DFT results

AsSiTa [P4/nmm] by GGA-PBEsol → ΔH$_{f}$ -0.58 eV atom⁻¹
Fe$_{4}$GeHgMn$_{2}$ [R$\bar{3}$m] by GGA-PBE (remark: not the ground state) → ΔH$_{f}$ 0.25 eV atom⁻¹